Simulation summary

A suspended 0.81 nm diameter [111]-oriented nanowire of AlOs in Pm-3m, No. 221 (20 atoms/cell, cell formula Al10Os10, 300 K, I ∥ wire axis) was studied in r2SCAN meta-GGA (remark: not checked against measurements; partly reconstructed from the ideal cut; magnetic here, unlike the bulk, perhaps spuriously; functionals differ widely on its moments; another spin state competes; another spin state is nearly tied, and may conduct very differently), where its G_ball equals 4.39 G₀, its area-normalized ballistic conductance equals 0.655 ×10¹⁵ S/m², its per-area ballistic conductance ratio (G/A)/(G/A)_bulk equals 0.475, its conductivity ratio σ/σ_bulk assuming equal, constant relaxation times equals 0.233 and its relative contribution of the majority spin channel to the total ballistic conductance equals 46 %.
[Ce(C5H8NO2)(H2O)7]²⁺(aq) (tricapped trigonal prismatic, doublet, ligand bound by 1 amine N and 1 carboxyl O; ligand, in any protonation state: L-prolinate) was studied in B3LYP-D4/C-PCM with no outer waters, where its length of the O–H bond to the most positive H atom equals 0.970 Å, its zero-point vibrational energy equals 788.3 kJ/mol and its coordination number of cerium equals 9.
An F atom (bonded to Mo; F-Mo 1.81 Å; one of 2 alike) of intact adsorbed MoF6 on bare β-Ga2O3(010) (coverage 0.73 per nm²) was studied in r²SCAN ΔSCF on r²SCAN+rVV10 geometries (remark: not checked against measurements; the surface is metastable, as it has a lower form; partly dissociated, with a bond stretched by over 18%; at best metastable, as a reacted form is lower; a bond of the surface opens), where its F 1s binding-energy shift excluding final-state relaxation, relative to F bound to Mo in gaseous MoF6 equals -0.72 eV.
Co_6/RuAl(110) (clean surface) (lowest-energy structure found, unreacted with the surface) was studied in DFT (PBEsol) (remark: the same calculation in r2SCAN+rVV10 missed its lab check; a larger cell may hold a lower, longer shape), where its E_4 + E_2 − E_N (adsorbed clusters, N the total number of atoms) equals 1.11 eV.
Within PBEsol ΔSCF on r²SCAN+rVV10 geometries, a C atom (bonded to 2 H, and to Cl and Si of the surface) of intact adsorbed CH2 on Si(100)-(2×1):Cl with Cl–Si–Si–Cl dimers (adsorption density 0.85 nm⁻²) (remark: at best metastable, as a reacted form is lower; less sure, as electrons probably drifted into a level that the hole pulls down) is found to have a C 1s binding energy (referenced to the vacuum level of the adsorbate-free surface, calibrated to one measured line) of 290.95 eV.
A substitutional Tc impurity at the Ga site in ZnGaInO4 in P2/m, No. 10 (Ga and Zn ordered in rows, charge +1, spin 3/2, about Cs symmetry, nucleus: Tc with 5 O at 1.89 to 2.09 Å, part of the defect and with the most spin) was studied in DD-PBE0 on HSE06 geometries (remark: transition-metal guests' couplings missed their lab check; the orbital term is left out, and may be large), where its a_iso for technetium-99 equals -341 MHz and its ⁹⁹Tc dipolar hyperfine constant b (A∥ = a + 2b) equals -14.9 MHz.
Within DD-PBE0 on HSE06 geometries, a Cu–Mg defect pair (Cu_i–Mg_Al) in sapphire (Al2O3) (charge -1, spin 1/2, about C3 symmetry, nucleus: O with 3 Al at 1.79 to 1.88 Å and 1 Cu at 2.14 Å, 2.38 Å from the atom with the most spin, mean of 3 alike) (remark: this charge is never the stable one) is found to have a Fermi contact hyperfine coupling a_iso of ¹⁷O of -175 MHz, a ¹⁷O dipolar hyperfine coupling T (A∥ = a_iso + 2T) of -15.6 MHz and a spin-up minus spin-down electron count in the atom's Voronoi cell of 0.109 electrons.
the gas-phase dissociative electron attachment e⁻ + MoMeCl5 → MoCl5⁻ + CH3 was studied in CCSD(T)//ωB97X-D3(BJ) (remark: not checked against measurements; some of this molecule's thresholds have a large triples correction), where its thermochemical reaction threshold ΔE(0 K) equals -3.63 eV.
The band of the antisymmetric C-H stretch of CH3 bonded to three Ru (4 modes per cell) at the reacting site before the step AlMe2* → AlMe* + Me* (earlier: AlMe3 monomer dissociates at its bond to Me) on bare Ru(0001) (1.0 nm² cell) was studied in r²SCAN+rVV10 (remark: such values missed their lab check in r2SCAN+rVV10; one Me had left the Al atom beforehand, which the equation doesn't show; other bonds also changed, which the equation doesn't show), where its intensity-weighted band centre (harmonic) equals 2835 cm⁻¹, its band position with Morse anharmonic correction equals 2688 cm⁻¹ and its ω_harm (D in place of H) equals 2092 cm⁻¹.
An O atom (bonded to 3 In and 1 Ga at 1.86 to 2.32 Å) in amorphous ternary oxide containing indium and gallium in a mole ratio of 2 to 1 (quenched structure 8, no defects) was studied in r2SCAN meta-GGA (remark: such values missed their lab check; a learned potential made the glass), where its nuclear quadrupole coupling constant C_Q of ¹⁷O equals -3.49 MHz and its EFG tensor asymmetry equals 0.81.
Within r²SCAN+rVV10, an adsorbed Ga monomer on TiN(111) with a full NH overlayer that continues the N sublattice (remark: this method missed its lab check on metal adatoms; an idealized termination) is found to have an E_ads (vs. isolated atom, negative = bound) of -2.448 eV.
Within r²SCAN+rVV10 on rev-vdW-DF2 geometries, an ordered monolayer of the phosphonic acid C11H26NO3P (R-PO(OH)2 → RPO3H* + ½ H2, R = 11-aminoundecyl) on unmodified cobalt (0001) (remark: not checked against measurements; a small difference, which magnifies errors) is found to have an energy change per molecule added on taking the packing density from 3.17 to 3.81 per nm² (negative if energy is released) of -3.2 eV and an energy change per molecule added on taking the packing density from 3.81 to 4.76 per nm² (negative if energy is released) of -2.5 eV.
Within HSE06 hybrid DFT, a substitutional Er impurity at the Mo site in 3R-MoS2 (remark: a charge may not be stable; not checked against measurements; 4f levels left out) is found to have a (2-/3-) triple acceptor level above the valence band of 1.14 eV and a (2-/3-) triple acceptor level below the conduction band of 0.15 eV.
Within r²SCAN+rVV10, the band of the antisymmetric Hf-O stretch of O bonded to three Hf and Mo (mixed with the symmetric Mo-F stretch of F bonded to Hf and Mo; the 2nd highest in wavenumber of 3 such; one mode per cell) at the reacting site after the step O-MoF5* + H2O → O-MoF4(OH)* + HF (earlier: MoF6 binds at O-H and loses F as HF) on hydroxylated monoclinic HfO2(-111), with 2.3 terminal OH and 2.3 bridging OH per nm² (1.3 nm² cell) (remark: other bonds also changed, which the equation doesn't show; the product may have lower forms) is found to have a mean length of the bonds involved in the stretch of 2.267 Å, a Cartesian interatomic force constant along the bond of 1.5 eV/Å² and a contribution of the assigned motion to the band of 41 %.
One Ne atom in amorphous phase of SnO2 (static structure, most stable location in one simulation box, center-to-nearest-atom distance in undisturbed glass: 2.35 Å, shortest contact: Ne···O 2.45 Å) was studied in r²SCAN+rVV10 (remark: a learned potential made the glass), where its highest harmonic normal-mode frequency of the gas species with the glass network fixed equals 240 cm⁻¹, its harmonic wavenumber ν̃ of the 2nd highest guest mode in a rigid glass matrix equals 220 cm⁻¹ and its rigid-host harmonic frequency ω of guest mode 3 (in descending order of frequency) equals 180 cm⁻¹.
The reaction NH3(g) → NH2* + H* (dissociative adsorption) at the two atoms of one dimer (bare C and bare C) on otherwise H-passivated diamond(001)-2×1 (1.01 nm² surface cell) was studied in RPBE//r²SCAN+rVV10 (remark: not checked against measurements), where its adsorption energy prior to reaction, negative for binding equals 0.00 eV and its reaction energy from separated reactants to product equals -2.06 eV.